Calculated properties

At the r2SCAN level, the (01-12) surface of Li8Sb [P-3m1] shows a work function φ of 2.84 eV. At the r2SCAN level, the (210) surface of TaNb6Al [Pm-3] shows a work function φ of 3.83 eV. According to r2SCAN, the (211) surface of Tc5Si3 [I4/mcm] has a work function φ of 4.74 eV. According to r2SCAN, the (100) surface of YMnCo4 [F-43m] has a work function φ of 4.07 eV. At the r2SCAN level, the (001) surface of CuNi6O12 [C2/m] shows a work function φ of 7.41 eV. According to r2SCAN+rVV10, a (100) slab of silver telluride AgTe3 [Im-3m, cubic] has a work function φ of 4.61 eV. At the PBEsol level, a (10-13) slab of strontium nickel germanide SrNi2Ge [P63/mmc, hexagonal] (non-spin-polarized) shows a work function φ of 3.47 eV. According to r2SCAN, the (10-12) surface of ZnTi3N2 [P63/mmc] has a work function φ of 3.42 eV. At the PBEsol level, a (0001) slab of sodium scandium sulfide NaSc3S4 [R-3m, rhombohedral] shows a work function φ of 1.63 eV. At the r2SCAN+rVV10 level, a (110) slab of tantalum ruthenium carbide TaRu3C [Pm-3m, cubic] shows a work function φ of 4.40 eV. According to r2SCAN, the (001) surface of Zr2V2C3 [C2/m] has a work function φ of 3.95 eV. According to r2SCAN, a (001) slab of titanium nitride Ti4N3 [C2/m, monoclinic] has a work function φ of 3.40 eV. According to r2SCAN, a (001) slab of indium niobium oxide InNb2O6 [P42/mnm, tetragonal] has a work function φ of 4.22 eV. At the r2SCAN level, a (311) slab of lanthanum lutetium tungsten boride LaLuWB6 [Pbam, orthorhombic] shows a work function φ of 3.44 eV. At the r2SCAN level, a (30-32) slab of molybdenum phosphide Mo2P [P-62m, hexagonal] shows a work function φ of 4.32 eV. According to r2SCAN, a (105) slab of intermetallic Mo5Ru3Al2 [P4/mmm, tetragonal] has a work function φ of 4.67 eV. According to r2SCAN, a (201) slab of Ho4CSe3 [Cmmm, orthorhombic] has a work function φ of 2.59 eV. At the r2SCAN level, the (100) surface of Cu2GeTe2S [Imm2] shows a work function φ of 5.22 eV. According to r2SCAN, a (10-10) slab of magnesium tantalum nitride MgTa3N4 [P63/mmc, hexagonal] has a work function φ of 4.25 eV. At the r2SCAN+rVV10 level, a (111) slab of lanthanum bismuth telluride La2BiTe3 [P-4m2, tetragonal] shows a work function φ of 4.08 eV. According to r2SCAN, a (10-11) slab of intermetallic Ti5In3 [P63/mcm, hexagonal] has a work function φ of 3.99 eV. At the r2SCAN level, a (130) slab of intermetallic LaSnBi [Cmcm, orthorhombic] shows a work function φ of 3.73 eV. At the r2SCAN level, a (100) slab of lithium manganese nitride LiMnN2 [I-42d, tetragonal] shows a work function φ of 5.32 eV. According to r2SCAN, a (221) slab of intermetallic Nb6PtAl [Pm-3, cubic] has a work function φ of 3.92 eV.